Computed values

| Compound | System | Functional | Remark | Result |
|---|---|---|---|---|
| amorphous Si2N2O with 1.7 NH2, 3.4 OH and 3.4 NH per nm² | reaction O-H* + Ru(tmm)(CO)3 → O-Ru(CO)3(tmm·H)* (Ru(tmm)(CO)3 = tricarbonyl(trimethylenemethane)ruthenium) at a full inhibitor layer of (dimethylamino)trimethylsilane (bound by SiMe3(NMe2) + H* → SiC3H9* + C2H7N; 2.5 per nm²), 1.18 nm² cell, gas at 10 Pa | transition-state theory on r2SCAN+rVV10 | not checked against measurements; from a constrained structure, not a true saddle; its edge-sharing tetrahedra may be unusually reactive; one patch of a glass that a learned potential made; the final products' energy is unknown; the slab has a lower form; with estimated vibrations | log10 of the net rate per site in s⁻¹, ignoring competing reactions (150 °C) -40.0; log10 of the net rate per site in s⁻¹, ignoring competing reactions (250 °C) -32.5; log10 of the net rate per site in s⁻¹, ignoring competing reactions (350 °C) -27.4 |
| amorphous TiO₂ with 4.1×10¹⁴ OH/cm² | reaction O-H* + MoCl5 → O-MoCl4* + HCl at a full inhibitor layer of bis(dimethylamino)dimethylsilane (bound by SiMe2(NMe2)2 + H* → SiC4H12N* + C2H7N; 2.0 per nm²), less one molecule per cell,, 1.46 nm² cell, gas at 10 Pa | transition-state theory on rev-vdW-DF2//r2SCAN+rVV10 | not checked against measurements; one patch of a glass that a learned potential made; with estimated vibrations | log10 of the net rate per site in s⁻¹, ignoring competing reactions (250 °C) 3.0; log10 of the net rate per site in s⁻¹, ignoring competing reactions (400 °C) 2.2; log10 of the net rate per site in s⁻¹, ignoring competing reactions (550 °C) 1.7 |
| bare Co(0001) | reaction MoCl5 → MoCl4* + Cl* at a full inhibitor layer of 3-hexyne (bound by hexyne → C6H9* + ½ H2; 3.4 per nm²), less one molecule per cell,, 1.47 nm² cell, gas at 10 Pa | transition-state theory on optB88-vdW//r2SCAN+rVV10 | not checked against measurements; its electronic state is in doubt; no saddle was found; the product can fall back, so it assumes a further step that takes 1 s; the products lie above the transition state; with estimated vibrations | log10 of the net rate per site in s⁻¹, ignoring competing reactions (250 °C) -0.1; log10 of the net rate per site in s⁻¹, ignoring competing reactions (400 °C) -0.1; log10 of the net rate per site in s⁻¹, ignoring competing reactions (550 °C) -0.3 |
| clean TiN(100) surface | reaction [C4H12NSi]* + Hf(NMe2)4 → NMe2* + [C4H12NSi]Hf(NMe2)3* (Hf(NMe2)4 = tetrakis(dimethylamido)hafnium) at a full inhibitor layer of bis(dimethylamino)dimethylsilane (bound by SiMe2(NMe2)2 → SiC4H12N* + C2H6N*; 1.1 per nm²), 1.78 nm² cell, gas at 10 Pa | transition-state theory on r2SCAN+rVV10 | not checked against measurements; a higher saddle may lie on the way; an unconfirmed saddle; other bonds change too; the product can fall back, so it assumes a further step that takes 1 s; with estimated vibrations | log10 of the net rate per site in s⁻¹, ignoring competing reactions (150 °C) -30.6; log10 of the net rate per site in s⁻¹, ignoring competing reactions (250 °C) -28.7; log10 of the net rate per site in s⁻¹, ignoring competing reactions (350 °C) -27.4 |